DFT results

We ran GGA-PBEsol on Na₃In₂CoO₆ (C2/m, No. 12) and found that its formation energy is -1.56 eV/atom.

We ran mBJ on B₂NAs (P-6m2, No. 187) (lattice fixed to that of B₂NP) and found that its mean electron effective mass is 0.07 m_e.

We ran GGA-PBEsol on Sn4ZnO5 (R-3m) and found that its density of states within about 0.2 eV of the Fermi level is 0.081 states/eV per atom.

When ordered Hf₀.₅Ti₀.₅C (P4/mmm, No. 123) is calculated with r2SCAN+rVV10, the volume is 11.4 Å³/atom.

When BiAlPAs (Cc, No. 9) is calculated with PET-OMat-S (machine-learned potential), the lowest optical phonon at the zone centre (negative if imaginary) is 53.96 cm⁻¹.

When Cd₆S₃Se₂Te (Cm, No. 8) is calculated with PET-MAD-S 1.6+D3(BJ) (machine-learned potential), the lowest optical phonon at the zone centre (negative if imaginary) is 25.85 cm⁻¹.

When Na₂CaH₂Cl₂ (P4/mmm, No. 123) is calculated with PBE+D4, the formation energy is -1.17 eV/atom.

We ran GGA-PBEsol on HfVO4 (P21212) and found that its largest spin moment on one atom is 1.027 μB.

When V₂O₅ (P-1, No. 2) (ε_biax = +2% in the (100) plane) is calculated with PBE+D3(BJ), the mean electron effective mass is 3.47 m_e.

We ran PET-OMat-S+D3(BJ) (machine-learned potential) on ZrSi2O6 (C222) (at 3 GPa) and found that its volume is 16.7 Å³/atom.

We ran WC on BaMo6S8 (R-3) (remark: doubtful) and found that its density of states within about 0.4 eV of the Fermi level is 0.478 states/eV per atom.

We ran GGA-PBE on RuCoPtSi6 (Cmmm) and found that its volume is 14.7 Å³/atom.

When HfTaNb₂N₄ (P2/m, No. 10) (P = 2.5 GPa) is calculated with GGA-PBE, the calculated band gap is 0.00 eV.

When TaNbV₂N₄ (Pmm2, No. 25) is calculated with GGA-PBEsol, the lattice constant a is 2.848 Å, the lattice constant b is 5.498 Å, the lattice constant c is 4.900 Å, the density is 9.344 g/cm³, the mean distance to the nearest neighbour is 2.119 Å and the shortest distance from N to its first shell of neighbours is 2.116 Å.

When GaAl₂P₃ (C222, No. 21) is calculated with GFN1-xTB (tight binding), the volume is 21.8 Å³/atom.

When NaCrP₂S₇ (C2, No. 5) (ε_biax = +1.2% in the (001) plane) is calculated with PBE0, the largest spin moment on one atom is 3.009 μB.